We ran r2SCAN meta-GGA on an O atom (bonded to 3 Ga; 2.36 Å from the defect) at interstitial H (charge -1; as H on metal; nearest metals Ga at 1.7 Å, In at 1.9 Å, Ga at 2.8 Å, Ga at 3.0 Å and Ga at 3.0 Å) in amorphous phase of In-Ga-Zn-O with 2:3:1 cation stoichiometry (remark: not checked against measurements; a learned potential made the glass; usually not the lowest form at this charge; without the cell's charged background, about 0.2 eV higher per unit of positive charge; with the core hole its sign may differ) and found that its initial-state oxygen 1s core-electron binding energy minus its mean value in the film without defects is 0.41 eV and its change in the atom's initial-state O 1s binding energy on introducing the defect is -0.26 eV.

When a Ga atom (bonded to 4 O; 2.29 Å from the defect) at an O vacancy holding one H (charge -1; as H on metal; the missing O was bonded to 2 In and 1 Ga; nearest metals Ga at 1.5 Å, In at 1.8 Å, In at 2.3 Å, Ga at 3.0 Å and Ga at 3.3 Å) in a-In-Ga-O (cation ratio In:Ga = 1:1) is calculated with r2SCAN meta-GGA (remark: not checked against measurements; a learned potential made the glass; it may ionize in a larger cell; metals trap two of the electrons, and in HSE06 such forms are almost never as stable as charge +1; without the cell's charged background, about 0.2 eV higher per unit of positive charge; with the core hole its sign may differ), the initial-state gallium 1s core-electron binding energy minus its mean value in the film without defects is -0.30 eV and the change in the atom's initial-state Ga 1s binding energy on introducing the defect is -0.02 eV.